DFT results

crystal	functional	remark	result
HCOOH* → COOH* + H* on Ru(0001)	r²SCAN+rVV10//rev-vdW-DF2	the same calculation in rev-vdW-DF2 missed its lab check	activation energy from the adsorbed reactant 0.06 eV; ETS relative to the gas-phase reactant -0.96 eV
MoO2(CH3)Br(a) → MoO2Br(a) + CH3(a) on the molybdenum (321) surface	rev-vdW-DF2	this method missed its lab check; further bonds break past the saddle	activation energy from the adsorbed reactant 0.39 eV